Simulation summary

At the vdW-DF-cx level, a cadmium-on-gallium substitution (9-fold site) in CaCo2Ga3 (Cmcm) (1 in 12) (remark: doubtful: it includes the strain energy of another functional's geometry) shows an energy of substitution of 1.43 eV.

According to r2SCAN+D3(BJ), a selenium-on-sulfur substitution in HfSnS2Te2 (P-3m1) (1 in 8) has an energy of substitution of 0.17 eV.

According to r2SCAN+SOC, Cs substituting for Ba in cubic BaZrO3 (Pm-3m) (1 in 8) has an energy of substitution of 5.22 eV.

At the GGA-PBEsol level, Ta substituting for Ti in Ti2NbZn3 (P4/mmm) (1 in 8) shows an energy of substitution of 0.41 eV.

At the r2SCAN+rVV10 level, In substituting for Cd (next to 2 S, 1 Se and 1 Te) in Cd6S4SeTe (P1) (1 in 12) shows an energy of substitution of 0.91 eV.

According to GGA-PBEsol, a bismuth-on-vanadium substitution in VCo3 (Pm-3m) (1 in 8) has an energy of substitution of 2.93 eV.

At the r²SCAN level, an yttrium-on-calcium substitution in perovskite rubidium calcium hydride (1 in 8) shows an energy of substitution of 0.91 eV.

According to r2SCAN+SOC, a germanium-on-indium substitution in MgTiPdIn (P4mm) (1 in 8) has an energy of substitution of 0.04 eV.

At the r²SCAN level, a lead-on-bismuth substitution in La6Bi2AsTe3 (P-1) (1 in 6) shows an energy of substitution of 0.76 eV.

According to HSE, a palladium-on-rhodium substitution in RhNi3Al4 (P4/mmm) (1 in 4) (remark: doubtful: it includes the strain energy of another functional's geometry) has an energy of substitution of 0.80 eV.

At the MACE-MPA-0 (machine-learned potential) level, a nickel-on-cobalt substitution in Cr2Rh9Co (P4/mmm) (1 in 4) shows an energy of substitution of -0.10 eV.

According to DFT-LDA, a fluorine-on-oxygen substitution in La6Sn2NO (Fm-3m) (1 in 4) (remark: doubtful: it includes the strain energy of another functional's geometry) has an energy of substitution of 0.82 eV.

According to r2SCAN+rVV10+SOC, a gallium-on-aluminum substitution (site 2 of 3) in FeAl6 (Cmcm) (1 in 24) (remark: doubtful: it includes the strain energy of another functional's geometry) has an energy of substitution of 0.16 eV.

According to GGA-PBEsol, a lithium-on-silver substitution (site 7 of 8) in AuAg8In3 (P3m1) (1 in 32) has an energy of substitution of -0.59 eV.

At the r2SCAN+D3(BJ) level, a niobium-on-hafnium substitution (site 2 of 4) in Hf7C3 (R-3m) (1 in 28) shows an energy of substitution of 0.48 eV.

According to PET-OMAD-S (machine-learned potential), a scandium-on-titanium substitution in ZrTiTe4 (P2/m) (1 in 4) (remark: doubtful: it includes the strain energy of another functional's geometry) has an energy of substitution of -0.85 eV.

According to GGA-PBEsol, Ca substituting for Ta in TaPd (P4/nmm) (1 in 16) has an energy of substitution of 1.15 eV.

At the DFT-LDA level, an antimony-on-zinc substitution in chalcopyrite-type zinc silicon phosphide (1 in 10) (remark: doubtful: it includes the strain energy of another functional's geometry) shows an energy of substitution of 3.40 eV.

According to HSE, a copper-on-zinc substitution in Mg2ZnS2Se (Cmc21) (1 in 8) has an energy of substitution of 2.02 eV.

According to SevenNet-0 (machine-learned potential), a niobium-on-hafnium substitution in Hf2Cr3Si (P63/mmc) (1 in 12) has an energy of substitution of 0.13 eV.

At the GGA-PBEsol level, a sodium-on-titanium substitution in D019 Ti3In (P63/mmc) (1 in 18) shows an energy of substitution of 2.02 eV.

At the r²SCAN level, a cadmium-on-calcium substitution in calcium scandate (Cmcm) (1 in 6) shows an energy of substitution of 4.31 eV.

At the GGA-PBEsol level, Fe substituting for Cu (site 1 of 2) in Ag3Cu4 (R3) (1 in 16) shows an energy of substitution of 0.84 eV.

According to HSE, a gallium-on-silicon substitution (3-fold site) in dibarium silicide (P31m) (1 in 9) has an energy of substitution of 0.58 eV.

According to r²SCAN, I substituting for Te (site 2 of 3) in Cd3SeTe2 (P-4m2) (1 in 8) has an energy of substitution of 0.93 eV.

At the GGA-PBEsol level, a phosphorus-on-selenium substitution (site 2 of 2) in Pb6SSe2Te3 (P3m1) (1 in 8) (remark: doubtful) shows an energy of substitution of 1.53 eV.

At the r²SCAN level, Li substituting for Zn (site 2 of 2) in CaZn (P63/mmc) (1 in 16) shows an energy of substitution of 0.73 eV.

At the r²SCAN level, a carbon-on-nitrogen substitution in Zr6N (C2/m) (1 in 4) shows an energy of substitution of 2.22 eV.

According to GGA-PBEsol, a selenium-on-phosphorus substitution in La8P3NS3 (R-3m) (1 in 6) has an energy of substitution of -0.89 eV.

According to BEEF-vdW, Lu substituting for Bi (3-fold site) in laitakarite (Bi4Se3) (R-3m) (1 in 16) has an energy of substitution of -0.47 eV.

According to GGA-PBEsol, an arsenic-on-silicon substitution (9-fold site) in MgRh6Si4 (P-6m2) (1 in 12) has an energy of substitution of 1.07 eV.

According to r2SCAN+SOC, a platinum-on-silver substitution in Ru6IrAg (P4/mmm) (1 in 4) has an energy of substitution of -2.16 eV.